Computed values

trigonal PdCrTe2 (space group P-3m1, trigonal) by r2SCAN -> formation energy -0.34 eV per atom
trigonal magnesium fluorosulfate (space group P-3, trigonal) by r2SCAN+rVV10 -> volume 13.0 Å³ per atom
hexagonal La2NiInO6 (space group P63/mcm, hexagonal) by r2SCAN+U -> formation energy -2.35 eV per atom
rhombohedral LiCa12Ni5Al2O24 (space group R32, rhombohedral) by r2SCAN -> formation energy -2.52 eV per atom
orthorhombic BiFe2O5 (space group Pbam, orthorhombic) by r2SCAN+U -> volume 12.0 Å³ per atom
cubic Mg2Ni6Si5 (space group Pm-3, cubic) by r2SCAN -> density 5.72 g/cm³, energy above competing phases 11 meV/atom, cohesive energy 4.67 eV/atom, states at Fermi level 0.36 per eV per atom
triclinic Cu2Ga2TaSe5 (space group P-1, triclinic) by r2SCAN+rVV10 -> formation energy -0.55 eV per atom
monoclinic Ta4N (space group P21/c, monoclinic) by r2SCAN -> formation energy -0.62 eV per atom
orthorhombic HfFe2Si2 (space group Pbcm, orthorhombic), (110) surface by r2SCAN -> work function 4.65 eV
hexagonal TaMoMn3Si (space group P63mc, hexagonal) by r2SCAN (remark: the magnetic order is undecided) -> largest atomic moment 2.01 μB, magnetisation 0.00 T, size of the spin polarisation at Fermi level 0.00 %, lead of parallel spins over the best other order -38 meV per magnetic atom
cubic Nb3Fe2CoB (space group Fd-3m, cubic) by r2SCAN -> largest atomic moment 2.87 μB, magnetisation 0.72 T, size of the spin polarisation at Fermi level 38 %, lead of parallel spins over the best other order 152 meV per magnetic atom
cubic Mg6CoO8 (space group Fm-3m, cubic) by r2SCAN+U -> density 3.81 g/cm³, energy above competing phases -1 meV/atom
tetragonal La2Co2S5 (space group P-4m2, tetragonal) by r2SCAN+rVV10 -> density 4.61 g/cm³, energy above competing phases 71 meV/atom, cohesive energy 5.32 eV/atom, states at Fermi level 0.03 per eV per atom
V5Pd2Au4 (space group I4/mmm) by r2SCAN -> volume 15.6 Å³ per atom
HgThTe2 (space group Fm-3m) by HSE06 with spin-orbit coupling -> excess of the least direct gap over the band gap by HSE06 with spin-orbit coupling 0.01 eV, narrowing of HSE06's band gap by spin-orbit coupling 0.12 eV
Ag2MgSnS4 (space group P-42m), (001) surface by r2SCAN -> surface energy 0.31 J/m²
monoclinic MgAlH5 (space group P21/c, monoclinic), (010) surface by r2SCAN -> surface energy 0.46 J/m²
monoclinic DyV8O12 (space group C2/c, monoclinic) by r2SCAN+U -> formation energy -2.53 eV per atom
orthorhombic SrZrNSF (space group Pmmn, orthorhombic) by AFQMC on cohesion (against r2SCAN) -> correction by AFQMC to the cohesive energy 0.08 eV per atom
rhombohedral Cr(BF4)F2 (space group R3m, rhombohedral) by r2SCAN+U -> formation energy -2.94 eV per atom
NiSeO3 (space group Pnma) by r2SCAN+U -> volume 11.0 Å³ per atom
orthorhombic Cs2CoO3 (space group Cmce, orthorhombic) by r2SCAN -> volume 21.6 Å³ per atom
trigonal Sc2TaWFe8 (space group P3m1, trigonal) by r2SCAN -> formation energy -0.03 eV per atom
hexagonal Sc2Mn3Co (space group P63/mmc, hexagonal) by PBEsol -> bulk modulus 184 GPa
monoclinic Cu2TcO3 (space group C2/m, monoclinic) by r2SCAN+U -> density 6.23 g/cm³, energy above competing phases 86 meV/atom
orthorhombic SrCaAu2As2 (space group Pnnm, orthorhombic) by r2SCAN+rVV10 -> formation energy -1.01 eV per atom
trigonal GaTiN2 (space group P3m1, trigonal) by r2SCAN -> magnetic moment 0.00 μB per atom
monoclinic VFeSn (space group Cm, monoclinic) by r2SCAN -> largest atomic moment 2.46 μB, magnetisation 0.00 T, size of the spin polarisation at Fermi level 0.00 %
orthorhombic Sr2MnO3 (space group Pmn21, orthorhombic) by r2SCAN -> gain of a spin spiral over the lowest collinear order 8.2 meV per magnetic atom, period of the spin spiral 10 Å, angle from collinear of the spiral's nearest spins that turn 68 °, twist of the spin spiral 369 ° per nm
hexagonal Ge3WN4 (space group P63, hexagonal) by r2SCAN -> density 4.92 g/cm³, energy above competing phases 331 meV/atom, cohesive energy 4.78 eV/atom
orthorhombic BaCoInO4 (space group Pna21, orthorhombic) by r2SCAN+U -> volume 16.6 Å³ per atom
BaCuO2 (space group P6/mmm) by r2SCAN+U -> magnetic moment 0.08 μB per atom